Calculated properties

Q: What does DFT-HSE06 give for CdZn<sub>3</sub>Hg<sub>2</sub>S<sub>2</sub>Se<sub>4</sub> (P1)?
A: The calculated density is 6.064 g/cm^3, the average nearest-neighbour interatomic distance is 2.448 Å, the unit-cell parameter a is 7.140 Å, the lattice parameter b is 7.153 Å, the c lattice constant is 7.152 Å and the average nearest-neighbor distance around Zn (CN = 4) is 2.444 Å.

Task: estimate the optB88-vdW result for a neutral missing W atom (next to 2 Se and 4 Te) in MoWSeTe<sub>3</sub> (Pmm2) (24-atom cell, chemical potentials of the pure elements) (remark: doubtful: it includes the strain energy of another functional's geometry).
Answer: E<sub>f</sub> 2.85 eV

Q: What does DFT (LDA) give for a two-dimensional (2D) nanosheet of ReMoS<sub>4</sub> (Pmmn) (2 monolayers)?
A: The near-Fermi-level density of states (DOS, window half-width ≈ 0.2 eV) is 0.499 states/eV per atom.

Q: What does DFT-r2SCAN give for a neutral N vacancy in MgZr3N (Pmmm) (30-atom cell)?
A: The near-Fermi-level density of states (DOS, window half-width ≈ 0.4 eV) is 0.658 states/eV per atom.